clausthalite (PbSe), Mn_{i} center
functional: HSE06
remark: this charge state isn't settled
distance from the Mn atom to its nearest neighbour, Se (charge +2): 2.56 Å

ordered Mg0.125Zn0.875Se (space group F-43m, cubic), Mn_{Mg} center, an ordered alloy
functional: r2SCAN
distance from the Mn atom to its nearest neighbour, Se (charge 0): 2.52 Å
displacement of the Mn atom from the lattice site (charge 0): 0.01 Å